Simulation summary

PET-OMat-S (machine-learned potential) predicts that TaNbZn4Tl2 in P4/mmm ((110) biaxial strain, ε = -1%) has an average volume per atom of 17.5 Å3/atom.

DFT (r2SCAN) predicts that Zn4CdS3Se2 in R3m has a calculated energy gap of 0.00 eV.